DFT results

rev-vdW-DF2 run on the reaction Mo(NH3)* → Mo* + NH3* on Mo/N-terminated β-Mo2N(001) (remark: this method missed its lab check) finished: ETS − EIS, with the adsorbed reactant as initial state = 0.75 eV
r2SCAN with half a core hole run on amorphous In-Ga-Zn oxide (In:Ga:Zn = 1:1:2), O atom (neighbours Zn at 1.92 Å (which has 4 O), Zn at 1.97 Å (6 O), In at 2.12 Å (5 O), Ga at 2.17 Å (6 O); 2.95 Å from the defect) at an O vacancy (charge 0; the missing O was bonded to 1 In, 1 Ga and 2 Zn; nearest metals Zn at 1.8 Å, Ga at 2.1 Å, In at 2.5 Å, Zn at 2.6 Å and Zn at 2.9 Å), 1 eV broadening, energy scale calibrated to ZnO's measured peak (remark: such values missed their lab check; a learned potential made the glass) finished: O K-edge absorption onset at a cross section of 0.25 Mb = 531.20 eV, O K-edge XAS intensity-weighted average energy (IWAE, 528–548 eV) = 538.89 eV, location of the 1st of 3 maxima in the O K-edge absorption cross-section = 535.3 eV, O K-edge absorption peak energy (2nd of 3 peaks) = 538.4 eV, energy position of peak 3 of 3 in the O K-edge absorption spectrum = 546.5 eV
transition-state theory on optB88-vdW//r2SCAN+rVV10 run on methylated a-SiO₂ slab modeling SiOCH, bearing 2.8 Si-CH₃ groups and 1.4 OH groups per nm², reaction O-H* + Ta(NMe2)5 → O-Ta(NMe2)4* + HNMe2 (Ta(NMe2)5 = pentakis(dimethylamido)tantalum) at a full inhibitor layer of (dimethylamino)trimethylsilane (bound by SiMe3(NMe2) + H* → SiC3H9* + C2H7N; 0.7 per nm²), in-plane cell area 1.45 nm², pressure of the gas 10 Pa (remark: not checked against measurements; one patch of a glass that a learned potential made; the slab may have a lower form; with estimated vibrations) finished: Arrhenius activation energy for reaction from the adsorbed state (250 °C) = 0.83 eV, log k (base 10, k in s⁻¹) for the surface reaction from the adsorbed state at 250 °C = 5.8, decadic logarithm of the reverse reaction rate constant, k in s⁻¹, at 250 °C = 5.3, base-10 logarithm of the reactive sticking coefficient, 250 °C = -4.2
PBEsol (partly with r2SCAN force constants) + T-matrix and Boltzmann transport run on tetragonal rutile O₂Sn, N_O, neutral charge state, 1 unpaired electron, defect concentration 1 × 10²⁰ cm⁻³ (remark: the same calculation in r2SCAN missed its lab check; leaves out scattering by the defect's spin or reorientation) finished: average phonon-defect scattering rate at 1.5 THz due to force-constant changes only = 0.24 ns⁻¹, average phonon-defect scattering rate at 2 THz due to force-constant changes only = 1.1 ns⁻¹, average phonon-defect scattering rate at 3 THz due to force-constant changes only = 8.1 ns⁻¹, average phonon-defect scattering rate at 4 THz due to force-constant changes only = 7.3 ns⁻¹, average phonon-defect scattering rate at 6 THz due to force-constant changes only = 11 ns⁻¹, average phonon-defect scattering rate at 8 THz due to force-constant changes only = 22 ns⁻¹
ωB97M-V//ωB97X-D3(BJ) run on gaseous TiF3(py), name: trifluoro(pyridine)titanium (remark: not checked against measurements) finished: adiabatic ionization energy = 6.74 eV
r2SCAN+rVV10 run on regular Si-O bond near the interface of SiO2 on the polar faces of GaN, 1.3 Å into the amorphous SiO2 from interface 1, the Ga face, (0001), of GaN against SiO2, total charge 0, reaction: among the atoms of Si-O + H2, a step that breaks Ga-O and H-H and forms Ga-H and O-H (remark: one path at one site in one model; not checked against measurements) finished: ΔE_rxn = 0.22 eV
ωB97M-V//ωB97X-D3(BJ) run on gas-phase dissociation BMe2Br → BMe2 + Br (remark: not checked against measurements) finished: bond dissociation energy D_0 = 4.56 eV
RPBE run on Mo at the Ru(0001)/TiN(111) coincidence interface with Ti-terminated TiN, A = 1.01 nm² per solute, coincidence lattice of 16:13 surface meshes, azimuthal rotation 13.9°, TiN strained by 0.3% and 0.3% (remark: not checked against measurements; an idealized interface, with no sites tried inside the TiN) finished: segregation energy at the preferred site with respect to the substitutional position in bulk Ru (negative = exothermic) = -0.10 eV
transition-state theory on r2SCAN+rVV10 run on bare tungsten(110), reaction Hf(NMe2)4 → C8H23HfN4* + H* (by C-H scission; Hf(NMe2)4 = tetrakis(dimethylamido)hafnium) at a full inhibitor layer of 3-hexyne (bound by hexyne → C6H9* + ½ H2; 3.4 per nm²), less one molecule per cell,, in-plane cell area 1.48 nm², pressure of the gas 10 Pa (remark: not checked against measurements; with estimated vibrations) finished: Arrhenius activation energy for reaction from the adsorbed state (250 °C) = 0.51 eV, log10 of the attempt frequency for reaction from the adsorbed state in s⁻¹ at 250 °C = 8.5, log k (base 10, k in s⁻¹) for the surface reaction from the adsorbed state at 250 °C = 3.6, decadic logarithm of the reverse reaction rate constant, k in s⁻¹, at 250 °C = 5.5, base-10 logarithm of the reactive sticking coefficient, 250 °C = -8.1
HSE06 run on Pca2₁ HfO₂ with 6.25% B on cation sites, compensated by vacancies on 1.56% of O sites, stress-free, one Hf₃₀B₂O₆₃ SQS, monodomain, 1 = long axis, 3 = polarization direction with fluorite as the nonpolar reference (remark: not checked against measurements) finished: second-order elastic constant C11 = 323 GPa, second-order elastic constant C22 = 373 GPa, second-order elastic constant C33 = 384 GPa, second-order elastic constant C23 = 120 GPa, second-order elastic constant C13 = 98 GPa, second-order elastic constant C12 = 119 GPa
PBEsol on rescaled r2SCAN geometries run on Cu (Fm3̄m), W_Cu–S_Cu defect pair, 108-site supercell, pair separation 4.55 Å, lattice-site separation 4.37 Å, 2 common host neighbors (remark: the same calculation in r2SCAN missed its lab check on indium's pairs in Cu and Ag; the interaction reaches far, so further shells and periodic images may matter) finished: binding energy (positive for attraction) = 0.088 eV
RPBE on rescaled r2SCAN geometries run on NiSi₂ (Fm3̄m), isolated 2.87 nm thick (100) slab, 21-atomic-layer slab with two Si-terminated surfaces finished: N(EF) = 0.281 states/(eV atom)
r2SCAN run on zincite (OZn), Ag_Zn, net charge -1 e finished: O Bader charge averaged over 4 atoms located 2.3 Å from the center of the defect = -1.24 e, Zn Bader charge averaged over 4 atoms located 3.2 Å from the center of the defect = 1.27 e, Zn Bader charge averaged over 8 atoms located 3.3 Å from the center of the defect = 1.27 e
PBE0-D3(BJ)//ωB97X-D3(BJ) run on gaseous Ru(EtCp)Me, name: (ethylcyclopentadienyl)(methyl)ruthenium (remark: not checked against measurements; a ground state's spin is unsure) finished: EA_adiab = 0.35 eV, anion VDE = 0.64 eV
LAK ΔSCF on r2SCAN geometries run on amorphous multicomponent oxide with In, Ga and Zn cations in a mole ratio of 2:1:2, O atom (neighbours Zn at 1.94 Å (which has 4 O), Ga at 1.96 Å (5 O), Zn at 2.03 Å (6 O), Zn at 2.07 Å (5 O)), no defects, quench #3 (remark: not checked against measurements; a learned potential made the glass) finished: core-electron binding energy shift ΔCEBE of O 1s from the O mean in the defect-free film = -0.20 eV
optB88-vdW//rev-vdW-DF2 run on elementary step SiH₂F₂* → SiH₂F* + F* on the Ru/Si-terminated (110) surface of RuSi in the CsCl structure type (remark: not checked against measurements) finished: ΔEr (each adsorbed species calculated separately) = 0.56 eV
HSE06 on r2SCAN+rVV10 geometries run on wurtzite Al0.75Sc0.25N with La on 4.17% of the cation sites, stress-free, one quasi-random Al34Sc12La2N48 cell, uniform polarization reversal through the layered hexagonal structure (remark: not checked against measurements) finished: polarisation switching barrier = 170.6 meV per formula unit
r2SCAN+rVV10 run on SiMe3(NMe2) adsorbed on bare MgO(100), associative (non-dissociative) adsorption at 0.71 nm⁻² finished: minimum N-Mg distance between adsorbate N and surface Mg = 2.46 angstrom, largest change in Si-N bond length on adsorption = 0.046 angstrom, largest change in C-N bond length on adsorption = 0.022 angstrom
r2SCAN + defect scattering theory run on Al8Mo3 (C2/m), interstitial Cl, cell with β = 101° (remark: not checked against measurements; only the initial slope, as a whole at.% may add far less; may not be converged with the cell's size) finished: average residual resistivity per at.% over crystal directions, dilute limit = 14700 μΩ cm per at.%, specific residual resistivity along the a axis (dilute limit) = 11500 μΩ cm per at.%, b-axis residual resistivity per atomic percent in the dilute limit = 19600 μΩ cm per at.%, c-axis residual resistivity per atomic percent in the dilute limit = 13300 μΩ cm per at.%
r2SCAN+rVV10 run on H-covered 4H-SiC(0001) with one adatom bound to each topmost Si, etch step (*C)3SiH + CH3(g) → (*C)3Si• + CH4(g) (CH3• taking H), simulation box with 0.98 nm² in-plane area (remark: on the hexagonally stacked one of this polytype's two terraces) finished: calculated electronic band gap of the thin slab prior to the step, with surface states included = 2.84 eV, calculated HOMO–LUMO gap of the thin slab at the transition state, including surface states = 1.56 eV, calculated band gap Eg of the thin slab after reaction (surface states included, any gas-phase product removed) = 1.74 eV
ωB97M-V//ωB97X-D3(BJ) run on electron-induced loss of a singly charged hydrogen cation from gas-phase CH₂Br₂ leaving neutral CHBr₂ and 2 free electrons finished: minimum energy thermochemically required for the reaction at 0 K = 17.58 eV
r2SCAN ΔSCF on r2SCAN+rVV10 geometries run on hydroxylated hexagonal La₂O₃(0001) surface at a coverage of 10.0 OH nm⁻², C atom (in C9H17N2Zr; bonded to H, 2 C and Zr; one of 5 alike) of the adsorbed product of the step O-H* + ZrCp(NMe2)3 → O-Zr(C5H5)(NMe2)2* + HNMe2, surface concentration Γ = 0.83 nm⁻² (remark: its lab check passed, but had no case like this; one of several forms of this termination; the surface is metastable, as it has a lower form; the product may have lower forms; a little less sure, as it converged slowly) finished: BE(C 1s) relative to E_vac of the surface prior to adsorption (single-line experimental calibration) = 288.42 eV
r2SCAN+rVV10 run on Ru(0001) with a terrace F density of 1.0 per nm², etch step *RuO2F + *F → RuO2F2(g) (the Ru is an adatom, and takes F from the terrace), periodic surface cell, 1.01 nm² in area finished: Ru-F separation at the saddle point (bond formed in the reaction) = 2.67 angstrom, Ru–F separation at the saddle point (shortest of 3 bonds broken in the reaction) = 2.62 angstrom, Ru–F separation at the saddle point (longest of 3 bonds broken in the reaction) = 4.51 angstrom, lower bound on the imaginary-mode wavenumber of the transition state = 102 cm⁻¹
transition-state theory on rev-vdW-DF2//r2SCAN+rVV10 run on amorphous HfO₂ surface with an OH density of 6.7 nm⁻², reaction OH* + HexSH → C6H13S* + H2O (HexSH = hexanethiol), in-plane cell area 1.19 nm², pressure of the gas 10 Pa (remark: this method missed its lab check on sticking probabilities; a higher saddle may lie on the way; an approximate top, which may be no true saddle; one patch of a glass that a learned potential made) finished: lg(r_net / s⁻¹) per site, competing pathways excluded, T = 150 °C = 3.9, lg(r_net / s⁻¹) per site, competing pathways excluded, T = 250 °C = 3.6, lg(r_net / s⁻¹) per site, competing pathways excluded, T = 350 °C = 3.2, lg(r_net / s⁻¹) per site, competing pathways excluded, T = 450 °C = 2.8